[r²SCAN+D3(BJ)] S2Sb4SeTe3 [Cm], atomically thin sheet, 1 layer (remark: doubtful): ionization potential = 6.02 eV
[DFT-r2SCAN] Hf4O [Fdd2], (110) surface plane, 14.9 Å film: mean density of states in a window of roughly ±0.2 eV centred on E_F = 0.675 states/eV per atom
[DFT-r2SCAN] CuSeSrTe2Y [Cmcm], Ni incorporated on the Cu sublattice (Ni_Cu), 1 in 6: ΔE_sub = 0.57 eV
[DFT-r2SCAN] Ca3MgO12 [C2]: formation energy per atom = -1.50 eV atom⁻¹